PET-OMat-S+D3(BJ) (machine-learned potential) run on VP2S6 [R3], sheet, 1 layer finished: energy of cleavage = 0.35 J/m^2
HSE06 hybrid DFT run on Al2In3P4As(100) surface [Imm2, #44], 8.1 Å thick film finished: surface energy per unit area = 0.74 J/m^2